DFT results

Crystal & Space group & Case & Functional & Magnetic moment [μB/atom] \\
\hline
orthorhombic CrIn₂O₈Te & Cmmm & (010) slab, 3.4 Å thick film & HSE06 & 0.17 \\